Computed values

## aqueous Si(CH=CH2)(CH3)2-OSiH3, reactant, before attack at the bond written as a dash
B3LYP-D4/C-PCM results
silicon–oxygen separation along the bond to the leaving group: 1.665 Å

## 4H-SiC [P63mc], P on Si's site next to a vacancy of Si, 4H polytype, charge -2, C1 but nearly Cs symmetry, further mode above the host's phonon bands: the highest of 2, largest on a C with 3 Si as neighbours
r2SCAN results
wave number within the harmonic approximation: 1000 1/cm

## the reaction Al(Me-amd)Cl* → AlCl* + Me-amd* on Al/Cu-terminated η2-CuAl(001) (axes b < c < a), Me-amd: N,N'-dimethylacetamidinate
harmonic transition-state theory on r2SCAN+rVV10//rev-vdW-DF2 results
remark: the same calculation in rev-vdW-DF2 missed its lab check on barriers; the saddle has no imaginary mode on a rigid slab
log10(k_f/s⁻¹) at 200 °C: 1.6
log10(k_f/s⁻¹) at 300 °C: 3.8
log10(k_f/s⁻¹) at 400 °C: 5.3
log10 of the reverse reaction rate per site in s⁻¹ at unit coverages and 300 °C: 8.2

## gas-phase formation of RhH3 and HCl from RhH2Cl and H2 by protonolysis
PW6B95-D3(BJ)//ωB97X-D3(BJ) results
remark: the same calculation in ωB97M-V missed its lab check on transition metals' reaction enthalpies
enthalpy change from reactants to products at 298 K: 29.5 kJ/mol

## non-crystalline In–Ga–Zn oxide with [In]:[Ga]:[Zn] = 2:1:3, O atom (bonded to 1 Ga and 3 Zn; 3.84 Å from the defect) at interstitial H (charge +1; as a hydroxyl; nearest metals Zn at 2.6 Å, Ga at 2.8 Å, In at 2.8 Å, In at 2.8 Å and Ga at 2.9 Å)
r2SCAN results
remark: such values missed their lab check; a learned potential made the glass; includes a lasting rearrangement of the glass
¹⁷O quadrupolar coupling constant C_Q: -3.78 MHz
EFG tensor asymmetry: 0.42

## bond-breaking attack by aqueous HF, with H3O⁺ present, on the Sc–O bond of the Sc-silicate model cluster Sc(OH)2(H2O)–OSi(OH)3, pathway with the new ligand coordinating to the metal first, 3 additional explicit waters, preformed etchant complex at 1 mol/L
ωB97M-V/SMD//B3LYP-D4 results
remark: this method missed its lab check; includes the metal's uptake of water; the metal may hold too few waters; forms with a further bridge, which can be much lower, were left out
reactant complex (RC) electronic energy relative to infinitely separated reactants: -214.6 kJ/mol
electronic energy of TS1 (Sc–F bond formation) relative to the isolated reactants: -199.8 kJ/mol
electronic energy of the 1st intermediate (target bond intact, non-water ligand added to the metal) minus the sum of the electronic energies of the isolated reactants: -252.1 kJ/mol
electronic energy of the second transition state (2 hydrogen transfers) with respect to the isolated reactants: -187.1 kJ/mol
relative electronic energy of intermediate 2 with the bond uncleaved and a new ligand other than water at the metal center (separated reactants = 0): -215.2 kJ/mol
E_elec(TS3, Sc–O cleavage) − ΣE_elec(isolated reactants): -192.5 kJ/mol

## gaseous Ti(OMe)4(AsH3)⁺, doublet, in loosely held pieces, cation of: (arsine)tetramethoxotitanium
ωB97X-D3(BJ) results
zero-point energy correction: 5.291 eV

## ZnInGaO4 [No. 160], Au-on-Ga substitution, ordered crystal model, 1E20/cm3 uncharged defects, 300 K, relaxation-time approx.
PBEsol (partly with r2SCAN force constants) + T-matrix and Boltzmann transport results
remark: the same calculation in r2SCAN missed its lab check; the real, disordered material conducts heat much less well
MFP below which phonons contribute 50% of the lattice thermal conductivity: 180 nm